First-principles data

Q: What does r²SCAN+rVV10 give for La₄GeS₃ in R-3m, rhombohedral?
A: The density of states at the Fermi level is 0.32 per eV per atom.

Task: estimate the r²SCAN result for Ca₂AgSi in P2₁/m, monoclinic.
Answer: silver electric field gradient (Vzz) 16.3 ×10²¹ V/m², Ag quadrupolar asymmetry parameter ηQ 0.94, silicon electric field gradient (Vzz) 1.46 ×10²¹ V/m² and Si quadrupolar asymmetry parameter ηQ 0.08